First-principles data

Calculations on an O atom (bonded to 1 In and 3 Zn; 2.84 Å from the defect) at an O vacancy holding one H (charge +1; as H on metal; the missing O was bonded to 1 Ga and 2 Zn; nearest metals Zn at 1.9 Å, Zn at 2.1 Å, Ga at 2.1 Å, Zn at 2.8 Å and In at 3.3 Å) in amorphous InGaZnO4 with r²SCAN (remark: not checked against measurements; a learned potential made the glass; includes a lasting rearrangement of the glass; without the cell's charged background, about 0.2 eV higher per unit of positive charge; with the core hole its sign may differ) yield an O 1s XPS binding energy shift (initial-state approximation) referenced to the mean of all O sites in the defect-free film of 0.76 eV and an initial-state O 1s core-level binding energy shift relative to the same atom in the defect-free structure of 0.43 eV.